crystal, case, method, transition-state interatomic distance of the N–Ge bond made in the reaction [Å], transition-state interatomic distance of the H–Ge bond made in the reaction [Å], d(N–H) at the TS (bond cleaved) [Å], lower bound on the magnitude of the imaginary frequency at the transition state [cm^-1]
2×1 reconstruction of the clean Si(001) surface, "reaction NH3(g) → NH2* + H* (dissociative adsorption) at the two atoms of one dimer (bare Ge and bare Ge), slab model with a 2.36 nm² lateral cell", r2SCAN+rVV10, 1.95, 1.73, 1.57, 1188